First-principles data

Within DFT-r2SCAN, BiY2SbO6 (R3, no. 146) is found to have a hole effective mass (harmonic mean over directions) of 3.135 mₑ and a mixing energy relative to YBiO3 and YSbO3 in the R3c structure of 16.16 meV atom⁻¹.
Within DFT-PBEsol, Mn_Mo (site 6 of 7) in Mo13Nb3 (Amm2, no. 38) (1 in 26) is found to have a near-Fermi-level density of states (DOS, window half-width ≈ 0.4 eV) of 0.610 states/eV per atom.
Within r2SCAN+D3(BJ), neutral V_Li in YLiCs2I6 (Fm-3m, no. 225) (40-atom cell, from the pure elements) (remark: doubtful: it includes the strain energy of another functional's geometry) is found to have a formation energy E_f of 3.31 eV.
Within DFT-r2SCAN, an AlCdAgTe3(010) slab (Cm, no. 8) (11.1 Å film) is found to have a conduction band minimum below the vacuum level of 3.61 eV.
Within DFT-HSE06, Ni4Re (I4/m, no. 87) is found to have an average volume per atom of 11.1 Å^3/atom.
Re substituting for Ta in α-Ta2C (P-3m1) (1 in 18) was studied in r2SCAN+D3(BJ)-ATM, where its near-Fermi-level density of states (DOS, window half-width ≈ 0.4 eV) equals 0.294 states/eV per atom.
Mo_W (next to 8 W) in W5V3 (Im-3m, no. 229) (1 in 20) was studied in DFT-HSE06, where its near-Fermi-level density of states (DOS, window half-width ≈ 0.4 eV) equals 0.503 states/eV per atom.
Within DFT-HSE06, a RhLiNa2H6(110) slab (Fm-3m, no. 225) (10.2 Å film) is found to have a surface energy γ of 0.52 J m-2.
Within DFT-PBEsol, a Cu2AgMg(100) slab (I-4m2, no. 119) (9.6 Å film) is found to have an electron work function of 4.05 eV.
Within DFT-r2SCAN, TaTl2KSe4 (I-42m, no. 121) is found to have a unit-cell parameter a of 7.962 Å and a c-axis lattice parameter of 8.064 Å.
Within DFT-r2SCAN, Ag_Ni (9-fold site) in ZnNiGd (P31m, no. 157) (1 in 9) (remark: doubtful: it includes the strain energy of another functional's geometry) is found to have an energy of substitution of 0.39 eV.
Within DFT (LDA), the (100) surface of V4Ru4Ni5 (I4/m) (4.6 Å film) is found to have a calculated bandgap energy of 0.00 eV.
Pt_Si in cubic perovskite strontium metasilicate (1 in 8) was studied in DFT-r2SCAN, where its energy of substitution equals 7.46 eV.
Within r2SCAN+D3(BJ), Zn_As in AsSBr (P2_1/m, no. 11) (1 in 8) is found to have an energy of substitution of -0.75 eV.
Within DFT-PBEsol, an InSbTe4(010) slab (C2/m, no. 12) (8.6 Å film) is found to have an electron work function of 4.90 eV.
Within r2SCAN+SOC, Al8Pt4RhIr (P2/m, no. 10) is found to have a near-Fermi-level density of states (DOS, window half-width ≈ 0.4 eV) of 0.144 states/eV per atom and a mixing energy relative to RhPt2Al4 and IrPt2Al4 in the R-3m structure of 0.519 meV atom⁻¹.